First-principles data

We ran r²SCAN on trigonal Al<sub>3</sub>PAs<sub>2</sub> [P3m1, No. 156] and found that its electron effective mass m* is 0.32 m₀.

When Fr2HfF6 [P-3m1] is calculated with GGA-PBEsol, the electron effective mass m* is 0.41 m₀.

We ran r²SCAN on monoclinic Mg<sub>2</sub>Cd<sub>2</sub>Sn<sub>2</sub>Se<sub>5</sub>S [Cm, No. 8] (remark: doubtful) and found that its electron effective mass m* is 0.25 m₀.

When orthorhombic In<sub>2</sub>Ga<sub>3</sub>P<sub>3</sub>Se<sub>3</sub> [Pmm2, No. 25] is calculated with r²SCAN, the electron effective mass m* is 0.14 m₀.